| crystal | method | remark | log10 of the rate constant of the forward reaction in s⁻¹ at 200 °C | log10 of the rate constant of the forward reaction in s⁻¹ at 300 °C | log10 of the rate constant of the forward reaction in s⁻¹ at 400 °C | log10 of the reverse rate constant in s⁻¹ at 300 °C, per site at unit coverages |
|---|---|---|---|---|---|---|
| BH* → B* + H* on Mo(110) | harmonic transition-state theory on RPBE//rev-vdW-DF2 | - | 8.7 | 9.4 | 9.9 | 9.5 |
| elementary step CHCHCHC* + * → CHCHC* + CH* on Ru(101̄1) | harmonic transition-state theory on r2SCAN+rVV10//rev-vdW-DF2 | the same calculation in rev-vdW-DF2 missed its lab check on barriers | 5.1 | 6.5 | 7.5 | 0.0 |